DFT results

compound & case & functional & work function [eV] \\
\hline
MAX-phase Ti$_{2}$GeC & (10-10) facet & r2SCAN+rVV10 & 4.1 \\